First-principles data

Calculations on La2ZnZrO6 (space group P21/c) with DFT-r2SCAN yield an energy of formation of -3.31 eV/atom.

Calculations on LiYTi2O6 (space group R3) with DFT-r2SCAN yield an energy of formation of -3.34 eV/atom.

Calculations on Y2O2BrCl (space group Pmma) with DFT-PBE yield an energy of formation of -3.01 eV/atom.

Calculations on Li5CSe2 (space group C2/m) with DFT-PBEsol yield an energy of formation of -0.92 eV/atom.

Calculations on RhVO4 (space group Pmmn) with DFT-r2SCAN yield an energy of formation of -1.83 eV/atom.

Calculations on LiC4N3 (space group C2/m) (no spin) with r2SCAN+rVV10 yield an energy of formation of 0.13 eV/atom.

Calculations on PtS2 (space group Pbca) with r2SCAN+D4 yield an energy of formation of -0.39 eV/atom. In experiments on PtS2 (P-3m1), the formation enthalpy is -0.3759 eV/atom.

Calculations on KCoH3 (space group P63/mmc) with DFT-r2SCAN yield an energy of formation of -0.23 eV/atom.

Calculations on Fr2KScBr6 (space group Fm-3m) with r2SCAN+rVV10 yield an energy of formation of -2.03 eV/atom.

Calculations on Cs2CrS3 (space group C2/m) with DFT-r2SCAN yield an energy of formation of -1.22 eV/atom.

With DFT-r2SCAN, we obtain for Ta4GeAs3 (space group Pmm2) an energy of formation of -0.49 eV/atom.

Calculations on Na2BaCu2As2 (space group Pm) with DFT-r2SCAN yield an energy of formation of -0.56 eV/atom.

Calculations on Sc10GaO9 (space group R-3m) with DFT-PBE yield an energy of formation of -2.65 eV/atom.

Calculations on Ca2TiTcO6 (space group P21/c) with DFT-HSE06 yield an energy of formation of -2.78 eV/atom.

With r2SCAN+rVV10, we obtain for Cu2PtCl6 (space group Pnnm) an energy of formation of -0.69 eV/atom.

Calculations on LiMnNiSn (space group F-43m) with DFT-PBE yield an energy of formation of -0.07 eV/atom.

Calculations on LaNiH8 (space group P63/mmc) with DFT-r2SCAN yield an energy of formation of -0.05 eV/atom.

With r2SCAN+U, we obtain for Tl3FeF6 (space group Fm-3m) an energy of formation of -2.22 eV/atom.

Calculations on MnRhAs (space group F-43m) with DFT-PBE yield an energy of formation of -0.22 eV/atom.

With DFT-r2SCAN, we obtain for Co2Al2Se2S3 (space group C2) an energy of formation of -0.81 eV/atom.

With r2SCAN+D4, we obtain for SiCH6Br2 (space group P-1) an energy of formation of -0.22 eV/atom.

With DFT-PBE, we obtain for cubic perovskite ScRh3B an energy of formation of -0.76 eV/atom.

Calculations on MnFeIr4 (space group P4/mmm) with DFT-PBE yield an energy of formation of -0.13 eV/atom.

Calculations on CaRuGe (space group Pnma) with DFT-r2SCAN yield an energy of formation of -0.48 eV/atom.